First-principles data

HfS$_{3}$/InSe bilayer | HSE06 with r2SCAN's spin-orbit shift | calculated bandgap of InSe 2.39 eV | calculated bandgap of HfS$_{3}$ 1.94 eV
TiNBr on PtTeS | HSE06 with r2SCAN's spin-orbit shift | calculated bandgap of PtTeS 1.23 eV | calculated bandgap of TiNBr 1.60 eV
PtS$_{2}$/Mo$_{0.5}$W$_{0.5}$Se$_{2}$ bilayer | HSE06 with r2SCAN's spin-orbit shift | calculated bandgap of Mo$_{0.5}$W$_{0.5}$Se$_{2}$ 1.76 eV | calculated bandgap of PtS$_{2}$ 2.62 eV
PbI$_{2}$/MoSeTe bilayer | HSE06 with r2SCAN's spin-orbit shift | calculated bandgap of MoSeTe 1.59 eV | calculated bandgap of PbI$_{2}$ 2.54 eV
ZrSe2 on PtTeSe | HSE06 with r2SCAN's spin-orbit shift | calculated bandgap of PtTeSe 1.13 eV | calculated bandgap of ZrSe$_{2}$ 1.08 eV
WSeTe/PtTe$_{2}$ bilayer | HSE06 with r2SCAN's spin-orbit shift | calculated bandgap of PtTe$_{2}$ 0.646 eV | calculated bandgap of WSeTe 1.49 eV
LaOI on BiOI | HSE06 with r2SCAN's spin-orbit shift | calculated bandgap of BiOI 2.01 eV | calculated bandgap of LaOI 4.50 eV
WSi$_{2}$N$_{4}$/GaSe bilayer | HSE06 with r2SCAN's spin-orbit shift | calculated bandgap of GaSe 2.98 eV | calculated bandgap of WSi$_{2}$N$_{4}$ 2.73 eV